Computed values

## Pb₆CdTe₇ (I4/mmm, No. 139), neutral vacant Te site (site 2 of 4), 28-atom host supercell, chemical potentials taken from the elemental phases
r²SCAN results
remark: doubtful: it includes the strain energy of another functional's geometry
formation energy: 2.27 eV

## ZnGaBi (F4̄3m, No. 216), neutral vacant Zn site, 24-atom host supercell, chemical potentials taken from the elemental phases
WC results
remark: doubtful
formation energy: -0.01 eV

## Ta4CrFe3 (P4/mmm), neutral C interstitial, 32-atom cell, from the pure elements
r2SCAN+rVV10 results
formation energy: -0.69 eV

## FeCo3Ni3 (P63/m), neutral Fe-on-Ni antisite, 28-atom cell, from the pure elements
r²SCAN results
formation energy: 0.36 eV